First-principles data

We ran r2SCAN on Al5Cu [C2/m] and found that its mean atomic volume is 15.1 A^3/atom.